First-principles data

We ran DFT-PBEsol on BaCoO6Os in P312 (remark: doubtful: the gap is so narrow that the bands may be inverted) and found that its hole eff. mass (directional harmonic avg.) is 6.131 mₑ. When AlAs4Ga3In2Sb2 in P1 is calculated with r2SCAN+rVV10, the hole eff. mass (directional harmonic avg.) is 0.102 mₑ and the formation energy referenced to the Cm phases of InAl2As2Sb and InGa2As2Sb is -2.357 meV per atom. When an atomically thin sheet of ordered Hf0.75Ti0.25SSe in Pm (1-layer) is calculated with r2SCAN+D3(BJ), the hole eff. mass (directional harmonic avg.) is 0.202 mₑ. When BaBi2Li4 in R-3m is calculated with DFT-r2SCAN, the hole eff. mass (directional harmonic avg.) is 0.251 mₑ. When SiSTe in P21/c is calculated with TASK, the hole eff. mass (directional harmonic avg.) is 1.791 mₑ. We ran GAM on Al4As6GaIn in Cm and found that its hole eff. mass (directional harmonic avg.) is 0.150 mₑ. When CsAg2BrCl2 in Cmcm is calculated with DFT-r2SCAN, the hole eff. mass (directional harmonic avg.) is 1.602 mₑ and the formation energy referenced to the Cmcm phases of CsAg2Br3 and CsAg2Cl3 is -0.429 meV per atom. When O8Sn3Zr in Immm is calculated with DFT-HSE06, the hole eff. mass (directional harmonic avg.) is 1.571 mₑ and the formation energy referenced to the P42/mnm phases of SnO2 and ZrO2 is 20.51 meV per atom. We ran mBJ on BaO6SnSrTi in F-43m (remark: doubtful) and found that its hole eff. mass (directional harmonic avg.) is 1.319 mₑ. We ran OFR2 on LaAl3S6 in R3 and found that its hole eff. mass (directional harmonic avg.) is 0.602 mₑ. We ran DFT-r2SCAN on AgF2Na in C2/m (remark: doubtful) and found that its hole eff. mass (directional harmonic avg.) is 1.457 mₑ. We ran DFT-HSE06 on Cd2HgTe6Zn3 in P31m and found that its hole eff. mass (directional harmonic avg.) is 0.246 mₑ and its formation energy referenced to the P3m1 phases of CdZnTe2 and HgZnTe2 is 0.011 meV per atom. We ran r2SCAN+rVV10 on a sheet of MgTeMoO6 in P21212 (2 layers) (remark: doubtful) and found that its hole eff. mass (directional harmonic avg.) is 3.033 mₑ. When CuAg3Sb4S8 in Pm is calculated with DFT-r2SCAN, the hole eff. mass (directional harmonic avg.) is 1.469 mₑ and the formation energy referenced to the Pnma phases of CuSbS2 and AgSbS2 is 3.515 meV per atom. When GdNbO4 in C2/c is calculated with DFT-HSE06, the hole eff. mass (directional harmonic avg.) is 1.578 mₑ and the maximum atom-resolved spin moment is 6.882 μ_B. We ran DFT-r2SCAN on Ge4NiPt3Ti4 in P-43m and found that its hole eff. mass (directional harmonic avg.) is 0.659 mₑ, its G_VRH is 72.86 GPa, its Hill Young's modulus E_H is 190.4 GPa, its formation energy referenced to the F-43m phases of TiPtGe and TiNiGe is 14.36 meV per atom, its Poisson's ratio from the Hill-averaged bulk and shear moduli is 0.307 and its longitudinal acoustic velocity (polycrystalline average) is 5.320 km/s. We ran SCAN on H4PdRb2 in I4/mmm (remark: doubtful) and found that its hole eff. mass (directional harmonic avg.) is 7.390 mₑ. When Bi6Se4S2Te3 in P-1 is calculated with rev-vdW-DF2, the hole eff. mass (directional harmonic avg.) is 0.262 mₑ. We ran DFT-r2SCAN on CaCuLaTe3 in P21/m (remark: doubtful) and found that its hole eff. mass (directional harmonic avg.) is 0.649 mₑ. We ran DFT-PBEsol on Ba2CaPbSSe3 in P1 and found that its hole eff. mass (directional harmonic avg.) is 0.558 mₑ. We ran DFT (LDA) on BaAl2S4 (barium aluminum sulfide) in I422 (remark: doubtful) and found that its hole eff. mass (directional harmonic avg.) is 1.666 mₑ. We ran revTPSS on NaPSe3 in C2/m (remark: doubtful) and found that its hole eff. mass (directional harmonic avg.) is 0.752 mₑ. We ran WC on Cd2Zn2Hg2S3Se3 in Cm (remark: doubtful: the gap is so narrow that the bands may be inverted) and found that its hole eff. mass (directional harmonic avg.) is 0.081 mₑ. We ran DFT-HSE06 on ordered ZnSiP0.5SbAs0.5 in C2 and found that its hole eff. mass (directional harmonic avg.) is 0.192 mₑ and its formation energy referenced to the C2 phases of Zn2Si2PAs3 and Zn2Si2PSb3 is 31.83 meV per atom. We ran DFT-PBEsol on ordered PbS0.2Se0.4Te0.4 in I4mm and found that its hole eff. mass (directional harmonic avg.) is 0.159 mₑ. When ordered BaAgCuSe1.5S0.5 in Cm is calculated with DFT-r2SCAN, the hole eff. mass (directional harmonic avg.) is 0.622 mₑ. We ran DFT-PBEsol on Sc2SiO5 (scandium monosilicate) in I41/amd and found that its hole eff. mass (directional harmonic avg.) is 1.712 mₑ, its G_VRH is 91.92 GPa, its Hill Young's modulus E_H is 234.4 GPa, its C11 is 348.9 GPa, its C12 is 120.9 GPa and its C13 is 111.4 GPa. We ran DFT (LDA) on Rb2TeCl6 (rubidium hexachlorotellurate(IV)) in I4/m (remark: doubtful) and found that its hole eff. mass (directional harmonic avg.) is 1.955 mₑ. When AsPSTe2 in C2/m is calculated with r2SCAN+D3(BJ) (remark: doubtful), the hole eff. mass (directional harmonic avg.) is 0.286 mₑ. When PtS6Sn2 in R-3 is calculated with r2SCAN+D3(BJ), the hole eff. mass (directional harmonic avg.) is 0.674 mₑ. We ran DFT-r2SCAN on La2YGa3N6 in C2 and found that its hole eff. mass (directional harmonic avg.) is 1.499 mₑ and its formation energy referenced to the P3121 phases of LaGaN2 and YGaN2 is 3.772 meV per atom. We ran MS1 on BiSb3Se6 in P21/m and found that its hole eff. mass (directional harmonic avg.) is 0.574 mₑ.